DFT results

1. Hf1 Si2 Ti2 [No. 127], Hf_Ti^{0} defect, supercell size: 30 atoms, reference: pure elements: r2SCAN ΔEf 0.1 eV